Simulation summary

When self-trapped holes (a peroxide at charge +2) in amorphous In-Ga-Zn oxide (In:Ga:Zn = 2:3:1) (in the few-Å vicinity of a VBM O atom, initially threefold coordinated (Ga 1.86 Å, Zn 1.88 Å, In 2.06 Å)) is calculated with DFT-HSE06 (remark: a learned potential made the glass; not checked against measurements, and a related check on crystals missed; a single hole may be bound too weakly; one site in one model; a lower form of another sort isn't counted), the trap depth Ec − Et (2+/+) is 1.25 eV and the trap level Et − Ev (2+/+) is 1.37 eV.
We ran HISS on interstitial O in amorphous In2O3 (mean over sites) (remark: a learned potential made the glass; not checked against measurements, and a related check on crystals missed) and found that its trap depth Ec − Et (0/2-) is 1.01 eV.
We ran HISS on an interstitial O2 molecule in amorphous In-Ga-Zn oxide (In:Ga:Zn = 5:1:3) (mean over sites beside voids) (remark: a learned potential made the glass; not checked against measurements, and a related check on crystals missed) and found that its trap depth Ec − Et (0/2-) is 0.84 eV and its trap depth Ec − Et (0/-) is 1.10 eV.
We ran HSE06 (relaxed in HSE06) on O at an interstitial site in amorphous In-Ga oxide (In:Ga = 2:1 at. ratio) (where the defect of charge 0 is a peroxide species, first O coordinated to Ga at 1.92 Å and In at 2.18 Å, second to In at 2.15 and 2.26 Å) (remark: a learned potential made the glass; not checked against measurements, and a related check on crystals missed; one site in one model) and found that its trap depth Ec − Et (0/-) is 0.35 eV, its trap depth Ec − Et (-/2-) is 1.29 eV, its trap level Et − Ev (0/2-) is 1.66 eV, its trap level Et − Ev (0/-) is 2.13 eV and its trap level Et − Ev (-/2-) is 1.19 eV.
We ran DFT-r2SCAN on substitutional F on the O site in amorphous Ga-Zn-O (Ga:Zn = 5:1) (in place of an O atom that had three Ga nearest neighbors at 1.79, 1.88 and 1.91 Å) (remark: a learned potential made the glass; not checked against measurements; one site in one model; one of its charges may have a lower form; it settled at another place or with other bonds) and found that its trap depth Ec − Et (+/-) is 0.17 eV.
When H at an interstitial site in amorphous In-Sn oxide (In:Sn = 9:1 at. ratio) (N = 153 atoms, sample 3) is calculated with DFT-HSE06 (remark: a learned potential made the glass; not checked against measurements; the RPA puts such levels lower in energy), the (+1/-1) transition level below the conduction band minimum (most stable site for each charge state, hydride only for charge -1) is -1.37 eV and the trap depth below EC of the (+1/-1) level, with the energetically preferred site taken for each charge is -1.12 eV.
When F on Te's site in trigonal Te (P3121) is calculated with DD-RSH-CAM (remark: an unsure finite-size correction; spin-orbit coupling matters here, and is left out; a charge may not be stable; this method missed its lab check), the trap depth Ec − Et (+/0) is 0.29 eV and the trap depth Ec − Et (0/-) is 0.29 eV.
When the O-site Cl dopant in amorphous InGaZnO (In/Ga/Zn = 1/1/2) (original local environment of the O site: 2 In at 2.04 and 2.17 Å, 2 Zn at 2.07 and 2.10 Å) is calculated with DFT-HSE06 (remark: a learned potential made the glass; not checked against measurements; one site in one model; one of its charges may have a lower form; includes a lasting rearrangement of the glass), the trap depth Ec − Et (+/-) is -0.58 eV.